Calculated properties

the reaction Mo(CH2CHCH2)* + O* → Mo* + CH2CH(CH2)O* on Mo(111) by optB88-vdW//rev-vdW-DF2 (remark: the same calculation in rev-vdW-DF2 missed its lab check; the saddle has no imaginary mode on a rigid slab; the saddle is only one stage's, and another may be higher; DFT didn't follow the whole path) → activation barrier from reactants adsorbed at infinite separation 2.07 eV
HfCl4 adsorbed on α-quartz SiO2(10-10) with 7.6 vicinal silanols per nm², coverage 0.76 per nm², intact by RPBE-D3//r²SCAN+rVV10 (remark: the same calculation in r2SCAN+rVV10 missed its lab check) → Ead (negative values indicate attraction to the surface) -0.70 eV
Ti–Y pair (neutral atoms, isolated), energies in the center-of-mass system, collision at zero impact parameter, lowest state found by scalar-relativistic CCSD(T) (remark: not checked against measurements) → minimum internuclear distance at a collision energy of 10 eV 1.553 Å, minimum internuclear distance at a collision energy of 30 eV 1.324 Å, minimum internuclear distance at a collision energy of 100 eV 1.050 Å, minimum internuclear distance at a collision energy of 300 eV 0.811 Å, minimum internuclear distance at a collision energy of 1000 eV 0.570 Å, minimum internuclear distance at a collision energy of 3000 eV 0.3915 Å
HF-induced splitting of GeH(OH)2-SiH3 (SiGe model cluster) at its Ge–Si bond under aqueous conditions, 1 M etchant, 3 more waters treated explicitly, associative channel by ωB97M-V/SMD//B3LYP-D4 (remark: this method missed its lab check; ωB97M-V's barriers for Ge and SiGe are far above those from measured etch rates) → free energy of activation ΔG_act (25 °C, max. rise from reactants or any prior minimum) 157.0 kJ/mol, log₁₀(k_TST/s⁻¹) per bond (25 °C, [etchant] = 1 M) -14.7, log10 of the bimolecular Eyring rate constant per bond (L mol⁻¹ s⁻¹, 25 °C, dilute limit) -14.7
free-standing (111) slab of monoclinic (P21/c) ZrO2 with 5 cation layers, bare 1×2 slab by one-shot HSE06 on r²SCAN+rVV10 orbitals and geometries (remark: not checked against measurements; the k-mesh can miss a band edge) → mean electron affinity χ of the two faces, referenced to the bulk conduction band minimum 2.62 eV
gas-phase reaction WF6 + SiH3NHSiH3 → W(N(SiH3)2)F5 + HF, second reactant: a molecular model of an imide bridge; surface modeled: silicon nitride by transition-state theory with Eckart tunneling on r²SCAN-D4//ωB97X-D3(BJ) (remark: not checked against measurements) → log10(k∞/cm³ molecule⁻¹ s⁻¹) at 100 °C -30.3, log10(k∞/cm³ molecule⁻¹ s⁻¹) at 200 °C -27.2, log10(k∞/cm³ molecule⁻¹ s⁻¹) at 300 °C -25.1, log10(k∞/cm³ molecule⁻¹ s⁻¹) at 400 °C -23.6
Si, Sb on a lattice site neighboring a H interstitial, total spin moment of 0 μB in the +2 charge state and 1 μB in the +1 charge state by r2SCAN (remark: one charge is never the lowest (negative U); the pair isn't bound at some charges; such energies were too low in their lab check) → vertical luminescence energy for conduction-band electron capture, initial defect charge +2 0.39 eV, vertical excitation energy from the defect level to the CBM, initial charge state +1 0.48 eV, photon energy of vertical emission on hole capture at charge +1, if radiative 0.29 eV, vertical photoionization energy for hole emission from charge state +2 0.39 eV
alpha-Al2O3 in R-3c, interstitial N, charge +1, spin 1, about C1 symmetry, nucleus: N with 1 O at 1.26 Å and 2 Al at 1.90 to 2.15 Å, part of the defect and with the most spin by HSE06 (remark: a lower, rearranged state exists; the ground state is unsure) → a_iso(¹⁴N) 19.6 MHz, ¹⁴N anisotropic hyperfine constant b (A∥ = a + 2b) -17.7 MHz, quadrupolar coupling constant CQ for nitrogen-14 2.42 MHz, electric field gradient asymmetry parameter 0.17, Voronoi spin population of the atom 1.142 electrons, PAW-sphere s spin population of the atom 0.028 electrons
cyclo[C(CH3)CH2CH2CH2CH2] adsorbed on Si-terminated ZrSi2(021) (axes c < a < b) by r²SCAN+rVV10//rev-vdW-DF2 (remark: the same calculation in rev-vdW-DF2 missed its lab check) → formation energy w.r.t. CH4(g) + H2(g) 4.08 eV
gaseous SnF(OH)3, name: fluorotrihydroxotin by binary-encounter-Bethe (BEB) theory on Hartree-Fock orbitals with an ωB97M-V threshold (remark: not checked against measurements) → electron-impact TICS at 200 eV 7.67 Å², electron-impact TICS at 500 eV 4.85 Å², electron-impact TICS at 1000 eV 3.03 Å²
Cu2O(100) with 5.6 bridging OH/nm² (model of native copper oxide), reaction MoO2Br2 → MoO2Br* + Br* (with one of the surface's OH pulled off it and onto the Mo), 1.43 nm² periodic slab, gas held at 10 Pa by transition-state theory on optB88-vdW//r²SCAN+rVV10 (remark: r2SCAN+rVV10 missed its lab check on sticking probabilities) → lg(k_rev/s⁻¹), T = 250 °C 4.0
Zn–Mo pair (neutral atoms, isolated), energies in the center-of-mass system, collision at zero impact parameter, lowest state found by scalar-relativistic PBE0 (remark: not checked against measurements) → minimum internuclear distance at a collision energy of 1000 eV 0.609 Å, minimum internuclear distance at a collision energy of 3000 eV 0.4326 Å